Simulation summary

gaseous N2H, name: diazenyl radical by ωB97X-D3(BJ) (remark: the neutral has a lower form) → stockholder (Hirshfeld) charge on the N atom that carries no H -0.08 e, Hirshfeld charge of the NH group 0.08 e, Hirshfeld spin density on the nitrogen bearing no hydrogen atoms 0.65, unpaired spin population on the NH group from Hirshfeld analysis 0.35